Compound	Space group	Case	Method	Remark	Result
tetragonal NaAlPo2	I4/mcm	-	vdW-DF-C09	-	formation energy -0.49 eV per atom
monoclinic SrCaBi2B2S8	Cm	-	r2SCAN meta-GGA	-	highest zone-centre vibration of the computed cell 884.1 cm⁻¹
monoclinic BaAlSiN3	P2_1	-	DFT (PBEsol)	-	formation energy -1.31 eV per atom
tetragonal ZrTaV2Ge2	P4mm	-	PET-OMat-S (machine-learned potential)	-	lowest optical phonon at the zone centre (negative if imaginary) 100.1 cm⁻¹
trigonal CV2	P-3m1	sheared by +1.8% between the [0001] and [1-100] axes	MACE-MPA-0 (machine-learned potential)	-	lowest optical phonon at the zone centre (negative if imaginary) 188.3 cm⁻¹
trigonal CsGeSbI6	P312	-	PET-OMAD-S (machine-learned potential)	-	shear modulus (Hill average) 3.10 GPa; Young's modulus (Hill average) 8.37 GPa; elastic constant C11 15.81 GPa; elastic constant C12 8.42 GPa; elastic constant C13 7.46 GPa; elastic constant C33 9.61 GPa
Sc2ZnAl3	R-3m	-	r2SCAN meta-GGA	-	density of states within about 0.2 eV of the Fermi level 0.657 states/eV per atom
trigonal HfZrSe3Te	P3m1	-2.25% strain applied along the [1-100] axis	r²SCAN+D3(BJ)	-	density of states within about 0.2 eV of the Fermi level 0.155 states/eV per atom; energy relative to the unstrained cell 4.431 meV/atom; uniaxial stress, positive in tension -2.228 GPa
tetragonal ordered Sn0.25Ge0.125Si0.625	P-42m	-	TM	-	formation energy 0.12 eV per atom
Cs2RbRhF6	R-3	-	DFT (PBEsol)	-	volume 19.4 Å³ per atom
Ga2TeS	P63mc	+2.4% biaxial strain in the (0001) plane	HSE06+D3	-	lattice constant a 3.937 Å; lattice constant c 16.52 Å; density 4.479 g/cm³; mean distance to the nearest neighbour 2.493 Å; shortest distance from Te to its first shell of neighbours 2.623 Å; longest distance from Te to its first shell of neighbours 2.623 Å
CaGeN	P4/nmm	+3% uniaxial strain along [001]	DFT (PBEsol)	without LO-TO splitting	highest zone-center phonon frequency 682 cm⁻¹
tetragonal Li4OBr2	I4/mmm	+0.75% strain applied along the [110] axis	PET-MAD-S 1.6 (machine-learned potential)	-	lowest optical phonon at the zone centre (negative if imaginary) 86.80 cm⁻¹
La3HF2Cl6	Cm	-	r²SCAN+D3(BJ)	-	highest zone-centre vibration of the computed cell 1079 cm⁻¹; energy of mixing from LaHCl2 and LaFCl2 in the R3m structure 0.085 meV/atom
tetragonal ordered In0.25Ga0.75As	I-42m	-	HSE06 hybrid DFT	-	lowest optical phonon at the zone centre (negative if imaginary) 72.51 cm⁻¹
tetragonal TiIrCoGe	I-4m2	-	r2SCAN meta-GGA	-	lowest optical phonon at the zone centre (negative if imaginary) 119.6 cm⁻¹